triclinic BeCu$_{2}$SnSeS$_{3}$ (No. 1), pressurized to 20 GPa
functional: PBEsol
volume: 15.4 Å³/atom

rhombohedral AuAgCl$_{6}$ (No. 148), (0001) plane strained biaxially by -0.5%
functional: PBEsol+D3(BJ)-ATM
volume: 22.0 Å³/atom

CdLaZnIn2 (I4mm)
functional: HSE06
volume: 24.5 Å³/atom

monoclinic GaAl$_{3}$P$_{3}$Sb (No. 8), pressurized to 2 GPa
functional: PBEsol
volume: 21.8 Å³/atom

tetragonal WIr$_{2}$Cu (No. 139)
functional: LDA
volume: 13.6 Å³/atom

V2ZnPd5 (I4/mmm)
functional: r2SCAN
volume: 14.6 Å³/atom

Te2Se (R3m)
functional: MACE-MPA-0+D3(BJ) (machine-learned potential)
volume: 29.2 Å³/atom

Ag3TlBi2O6 (C2/m)
functional: MACE-MPA-0 (machine-learned potential)
volume: 18.2 Å³/atom

monoclinic Ca$_{3}$Zn$_{2}$P$_{4}$ (No. 12)
functional: MACE-MPA-0 (machine-learned potential)
volume: 20.7 Å³/atom

cubic BaPdTe (No. 216)
functional: HSE06
volume: 30.2 Å³/atom

orthorhombic Sr$_{2}$AgGa$_{3}$ (No. 25)
functional: PBEsol
volume: 24.8 Å³/atom

rhombohedral La$_{2}$Rh (No. 166), (0001) plane strained biaxially by -2.4%
functional: PBEsol
volume: 30.0 Å³/atom

HfZrSe3Te (P3m1)
functional: rVV10
volume: 27.3 Å³/atom

CoNiCu4 (P2/m)
functional: HISS
remark: doubtful: the cell isn't fully relaxed
volume: 12.1 Å³/atom

CrFe2Ir9 (P-3m1)
functional: r2SCAN
volume: 13.8 Å³/atom

tetragonal Al$_{2}$PAs (No. 115), pressurized to 8 GPa
functional: PBEsol
volume: 19.9 Å³/atom